1. h-BN, (H_{i}–B_{N}) defect complex, experimental lattice constants, q = +1: DFT-r2SCAN (remark: such values missed their lab check, which had only other elements) B 1s initial-state CLS (binding-energy scale, perfect-crystal reference) of one atom at a distance of 0.6 Å from the defect centre 0.23 eV, B 1s initial-state CLS (binding-energy scale, perfect-crystal reference) of one atom at a distance of 1.5 Å from the defect centre 2.09 eV, initial-state B 1s core-level binding-energy shift relative to the perfect crystal, averaged over 2 atoms 2.0 Å from the defect center -0.08 eV, B 1s initial-state CLS (binding-energy scale, perfect-crystal reference) of one atom at a distance of 2.5 Å from the defect centre 0.93 eV, initial-state B 1s core-level binding-energy shift relative to the perfect crystal, averaged over 2 atoms 2.9 Å from the defect center 1.26 eV, initial-state B 1s core-level binding-energy shift relative to the perfect crystal, averaged over 2 atoms 3.3 Å from the defect center 0.75 eV